Calculated properties

With DFT-r2SCAN, we obtain for SrCuAsF (P4/nmm) (+3.38% shear deformation between [100] and [001]) a lowest zone-center optical phonon frequency (negative if imaginary) of 64.14 1/cm.